Computed values

With DFT (PBEsol), we obtain for Hf3C2Sb (P63/mmc) ((0001) in-plane biaxial strain of +0.75%) a density of states N(E) averaged over approximately EF ± 0.4 eV of 0.338 states/eV per atom, a strain energy of 1.778 meV per atom and an average in-plane normal stress (+ tensile, − compressive) of 2.518 GPa.
With DFT-LDA, we obtain for NpSi2 (C2/c) (+2.4% uniaxial strain along [010]) a density of states N(E) averaged over approximately EF ± 0.4 eV of 1.960 states/eV per atom and a largest on-site spin moment of 3.292 Bohr magnetons.
Calculations on Al7Cu4Ir (Cmm2) (at a pressure of 16 GPa) with SCAN yield a density of states N(E) averaged over approximately EF ± 0.4 eV of 0.283 states/eV per atom.
Calculations on MoW2VSe8 (Imm2) with r2SCAN+D3(BJ) yield a density of states N(E) averaged over approximately EF ± 0.4 eV of 0.326 states/eV per atom.
With PBEsol+SOC, we obtain for Y3Al9N2 (P-3m1) (with the lattice vectors of Al9In3N2) a density of states N(E) averaged over approximately EF ± 0.4 eV of 0.446 states/eV per atom.
Calculations on Lu6P3As2Bi (C2/m) with DFT (PBEsol) yield a density of states N(E) averaged over approximately EF ± 0.4 eV of 0.157 states/eV per atom.
Calculations on C8H8O2Te2 (P-1) (at a pressure of 3 GPa) with DFT-LDA yield a density of states N(E) averaged over approximately EF ± 0.4 eV of 0.090 states/eV per atom.
With rSCAN, we obtain for Al4In2N3As3 (P3m1) a density of states N(E) averaged over approximately EF ± 0.4 eV of 0.070 states/eV per atom.
Calculations on GaFeMo (Imm2) (collinear up-up-down state) with r2SCAN meta-GGA (remark: doubtful: it relaxed to a cell whose proportions differ from the given one's by over 8%) yield a density of states N(E) averaged over approximately EF ± 0.4 eV of 0.580 states/eV per atom, a spin polarisation in the vicinity of the Fermi level of -3.50 %, a largest on-site spin moment of 2.235 Bohr magnetons and a ΔE vs. the FM-start solution of -75.19 meV per Fe atom.
Calculations on CuMoO4 (cupric molybdate) (P2/c) with DFT (PBEsol) yield a density of states N(E) averaged over approximately EF ± 0.4 eV of 0.414 states/eV per atom, a spin polarisation in the vicinity of the Fermi level of -50.92 % and a largest on-site spin moment of 0.588 Bohr magnetons.
With GFN1-xTB (tight binding), we obtain for ordered Zr0.125Ti0.875S (P-6m2) a density of states N(E) averaged over approximately EF ± 0.4 eV of 2.680 states/eV per atom.
With DFT-LDA, we obtain for Cu11Ir (P-62m) a density of states N(E) averaged over approximately EF ± 0.4 eV of 0.419 states/eV per atom.
Calculations on Co9FeTi2 (P4/mmm) with optPBE-vdW yield a density of states N(E) averaged over approximately EF ± 0.4 eV of 1.336 states/eV per atom, a spin polarisation in the vicinity of the Fermi level of -7.06 % and a largest on-site spin moment of 2.340 Bohr magnetons.
With vdW-DF2, we obtain for Hf2TiIrO8 (C2/m) (-1.5% biaxial strain in the (001) plane) a density of states N(E) averaged over approximately EF ± 0.4 eV of 0.334 states/eV per atom, a spin polarisation in the vicinity of the Fermi level of -39.80 % and a largest on-site spin moment of 0.602 Bohr magnetons.
Calculations on Ga4ZnLiCo6 (I4/mmm) ((100) in-plane biaxial strain of +0.5%) with DFT-LDA yield a density of states N(E) averaged over approximately EF ± 0.4 eV of 0.964 states/eV per atom.
With WC, we obtain for NbRu3O8 (C2/m) a density of states N(E) averaged over approximately EF ± 0.4 eV of 0.691 states/eV per atom.
With HSE06 hybrid DFT, we obtain for Ti8AgPdZn2 (I4/mmm) (+1% uniaxial strain along [001], other dimensions held) a density of states N(E) averaged over approximately EF ± 0.4 eV of 0.436 states/eV per atom.
Calculations on Mg2AgAu3Zn10 (Cm) with N12 yield a density of states N(E) averaged over approximately EF ± 0.4 eV of 0.274 states/eV per atom.
Calculations on InAg2O4 (I41/a) with r2SCAN meta-GGA yield a density of states N(E) averaged over approximately EF ± 0.4 eV of 0.470 states/eV per atom.
With DFT (PBEsol), we obtain for Li5MnPt6 (Immm) (on the lattice of Mg5MnPt6) a density of states N(E) averaged over approximately EF ± 0.4 eV of 0.558 states/eV per atom, a spin polarisation in the vicinity of the Fermi level of 23.57 % and a largest on-site spin moment of 3.516 Bohr magnetons.
With DFT (PBEsol), we obtain for Ga2Al4N3As3 (P3m1) (+0.8% uniaxial strain along [1-100]) a density of states N(E) averaged over approximately EF ± 0.4 eV of 0.105 states/eV per atom, a strain energy of 0.325 meV per atom and an axial stress under uniaxial loading (tensile positive) of 0.846 GPa.
Calculations on In2Cu9Ge (P4/mmm) with r2SCAN+SOC yield a density of states N(E) averaged over approximately EF ± 0.4 eV of 0.294 states/eV per atom.
With DFT-LDA, we obtain for Y2CaSrO8 (Cm) a density of states N(E) averaged over approximately EF ± 0.4 eV of 0.921 states/eV per atom.
Calculations on Y5Ge2O12 (C2/m) (-2.4% axial strain in the [100] direction) with r2SCAN meta-GGA yield a density of states N(E) averaged over approximately EF ± 0.4 eV of 0.669 states/eV per atom, a strain energy of 5.167 meV per atom and an axial stress under uniaxial loading (tensile positive) of -5.194 GPa.